When Br4 Mo1 O1 (space group P1̄) is calculated with rev-vdW-DF2 (remark: has imaginary modes), the d_min(Br-Mo) is 2.448 Å, the d_min(Br-O) is 3.204 Å and the d_min(Mo-O) is 1.668 Å.
We ran rev-vdW-DF2 on Br2 Mo1 (space group Cmce) and found that its d_min(Br-Mo) is 2.565 Å and its minimum Mo-Mo distance is 2.627 Å.
We ran rev-vdW-DF2 on Br3 Mo1 O1 (space group P2₁/c) (remark: open d shells are described poorly without a U) and found that its d_min(Br-Mo) is 2.445 Å, its d_min(Br-O) is 3.107 Å and its d_min(Mo-O) is 1.741 Å.